Mg2Sc2Ag3 (R-3m), (0001) surface plane, 21.3-Å-thick slab by DFT (r2SCAN) -> average nearest-neighbor distance 2.772 Å, distance between the top and bottom atomic planes of the slab 19.93 Å, min. internuclear distance 2.691 Å
lutetium(III) oxide (R-3c), (0001) surface plane, 9.8-Å-thick slab by hybrid DFT (HSE06) -> average nearest-neighbor distance 2.121 Å, distance between the top and bottom atomic planes of the slab 8.560 Å, min. internuclear distance 2.018 Å
Pt4AuCu (P4/mmm), (110) surface plane, 7.8-Å-thick slab by DFT (r2SCAN) -> average nearest-neighbor distance 2.681 Å, distance between the top and bottom atomic planes of the slab 6.240 Å, min. internuclear distance 2.587 Å
CaMg3 (P63/mmc), (0001) surface plane, 10.6-Å-thick slab by DFT (r2SCAN) -> average nearest-neighbor distance 3.265 Å, distance between the top and bottom atomic planes of the slab 8.299 Å, min. internuclear distance 3.187 Å
MgScAu2 (P63/mmc), (11-20) surface plane, 11.3-Å-thick slab by DFT (r2SCAN) -> average nearest-neighbor distance 2.744 Å, distance between the top and bottom atomic planes of the slab 9.275 Å, min. internuclear distance 2.683 Å
TaNb2Mo5 (I4/mmm), (100) surface plane, 11.2-Å-thick slab by DFT (r2SCAN) -> average nearest-neighbor distance 2.712 Å, distance between the top and bottom atomic planes of the slab 8.995 Å, min. internuclear distance 2.626 Å
VRh4Pt4 (I4/mmm), (110) surface plane, 5.8-Å-thick slab by DFT (r2SCAN) -> average nearest-neighbor distance 2.608 Å, distance between the top and bottom atomic planes of the slab 3.640 Å, min. internuclear distance 2.572 Å
Sc3Si (Pnma), (010) surface, 12.6 Å film by DFT (r2SCAN) -> average nearest-neighbor distance 2.717 Å, distance between the top and bottom atomic planes of the slab 11.54 Å, min. internuclear distance 2.678 Å
LISe (R-3m), (10-10) surface plane, 9.0-Å-thick slab by DFT (PBEsol) -> average nearest-neighbor distance 2.596 Å, distance between the top and bottom atomic planes of the slab 7.984 Å, min. internuclear distance 2.434 Å
TiSn3S7Se (Pm), sheet, 1 ML by HSE06+D3 -> average nearest-neighbor distance 2.515 Å, thickness d from the bottommost to the topmost atom 3.077 Å, unit-cell parameter a 3.606 Å, b lattice parameter 12.59 Å
NiAl5, (110) film, thickness of about 8 Å, with substitution of the outermost Al by Ti by DFT (PBEsol) -> average nearest-neighbor distance 2.539 Å, thickness d from the bottommost to the topmost atom 6.021 Å, dNN between a substituted site and the rest of the film 2.499 Å
Ag5BiTe6 (C2/m), (010) surface plane, 12.4-Å-thick slab by DFT (r2SCAN) -> average nearest-neighbor distance 2.835 Å, distance between the top and bottom atomic planes of the slab 10.70 Å, min. internuclear distance 2.797 Å
Pb2SnSTe2 (P3m1), (11-20) surface, 8.8 Å film by hybrid DFT (HSE06) -> average nearest-neighbor distance 2.849 Å, distance between the top and bottom atomic planes of the slab 6.943 Å, min. internuclear distance 2.622 Å
HfRhCuZn (F-43m), (110) surface plane, 8.7-Å-thick slab by DFT (r2SCAN) -> average nearest-neighbor distance 2.510 Å, distance between the top and bottom atomic planes of the slab 7.389 Å, min. internuclear distance 2.403 Å
CaLa2Ag6 (P6/mmm), (10-10) surface plane, 14.3-Å-thick slab by DFT (r2SCAN) -> average nearest-neighbor distance 2.922 Å, distance between the top and bottom atomic planes of the slab 12.03 Å, min. internuclear distance 2.742 Å
MgCd4O5 (I4/m), (001) surface plane, 6.9-Å-thick slab by hybrid DFT (HSE06) -> average nearest-neighbor distance 2.213 Å, distance between the top and bottom atomic planes of the slab 4.634 Å, min. internuclear distance 2.112 Å
HfZrN2 (P-6m2), (11-20) surface plane, 9.4-Å-thick slab by DFT (r2SCAN) -> average nearest-neighbor distance 2.170 Å, distance between the top and bottom atomic planes of the slab 7.919 Å, min. internuclear distance 2.062 Å
zirconium disulphide (Fd-3m), (001) surface plane, 10.3-Å-thick slab by hybrid DFT (HSE06) -> average nearest-neighbor distance 2.483 Å, distance between the top and bottom atomic planes of the slab 8.201 Å, min. internuclear distance 2.438 Å
Sr2Ga3 (Cmcm), (001) surface, 10.8 Å film by DFT (r2SCAN) -> average nearest-neighbor distance 2.809 Å, distance between the top and bottom atomic planes of the slab 9.174 Å, min. internuclear distance 2.456 Å
InGa4Al (C2/m), (100) surface, 10.2 Å film by DFT (PBEsol) -> average nearest-neighbor distance 2.723 Å, distance between the top and bottom atomic planes of the slab 8.824 Å, min. internuclear distance 2.563 Å
SrAgZnSi2 (I-4m2), (100) surface plane, 4.3-Å-thick slab by DFT (r2SCAN) -> average nearest-neighbor distance 2.586 Å, distance between the top and bottom atomic planes of the slab 2.656 Å, min. internuclear distance 2.350 Å
Bi2Si2O7 (C2/m), (110) surface, 11.1 Å film by hybrid DFT (HSE06) -> average nearest-neighbor distance 1.732 Å, distance between the top and bottom atomic planes of the slab 9.511 Å, min. internuclear distance 1.590 Å
Zn3In, (001) film, about 8 Å thick, with Pb for the outermost In by DFT (PBEsol) -> average nearest-neighbor distance 2.623 Å, thickness d from the bottommost to the topmost atom 7.280 Å, dNN between a substituted site and the rest of the film 2.877 Å
In2GaAlTe4 (C2), (100) surface plane, 7.0-Å-thick slab by DFT (r2SCAN) -> average nearest-neighbor distance 2.676 Å, distance between the top and bottom atomic planes of the slab 7.336 Å, min. internuclear distance 2.507 Å
LiAuP2 (C2/m), (010) surface plane, 14.5-Å-thick slab by DFT (r2SCAN) -> average nearest-neighbor distance 2.313 Å, distance between the top and bottom atomic planes of the slab 13.54 Å, min. internuclear distance 2.139 Å
Ir3Sn4, (10-11) film, thickness of about 7 Å, with substitution of the outermost Sn by Si by DFT (PBEsol) -> average nearest-neighbor distance 2.499 Å, thickness d from the bottommost to the topmost atom 4.777 Å, dNN between a substituted site and the rest of the film 2.428 Å
IrCuB (Fdd2), (100) surface plane, 8.6-Å-thick slab by DFT (r2SCAN) -> average nearest-neighbor distance 2.076 Å, distance between the top and bottom atomic planes of the slab 7.232 Å, min. internuclear distance 1.979 Å
SrRuPF (P4/nmm), (101) surface, 14.5 Å film by DFT (r2SCAN) -> average nearest-neighbor distance 2.370 Å, distance between the top and bottom atomic planes of the slab 13.57 Å, min. internuclear distance 2.252 Å
MgZnO2 (Pmc21), (010) surface plane, 11.2-Å-thick slab by DFT (r2SCAN) -> average nearest-neighbor distance 1.928 Å, distance between the top and bottom atomic planes of the slab 9.315 Å, min. internuclear distance 1.879 Å
Y3Sb2Te (P-3m1), (10-10) surface plane, 11.2-Å-thick slab by DFT (r2SCAN) -> average nearest-neighbor distance 2.977 Å, distance between the top and bottom atomic planes of the slab 10.29 Å, min. internuclear distance 2.867 Å
Ti5Pt4Pd (P4/mmm), (110) surface, 7.9 Å film by DFT (r2SCAN) -> average nearest-neighbor distance 2.650 Å, distance between the top and bottom atomic planes of the slab 6.372 Å, min. internuclear distance 2.578 Å
Ni5Al (P-62m), (10-10) surface plane, 11.2-Å-thick slab by DFT (r2SCAN) -> average nearest-neighbor distance 2.418 Å, distance between the top and bottom atomic planes of the slab 9.795 Å, min. internuclear distance 2.380 Å